r²SCAN+rVV10 gives a film of orthorhombic Sr3Sn2O7(100) on tetragonal AlGaAs2(001) [zincblende (100)] a W_sep of 1.09 J/m2, a closest atomic contact across the interface of 1.91 angstrom and an interface dipole Δ of -2.98 eV.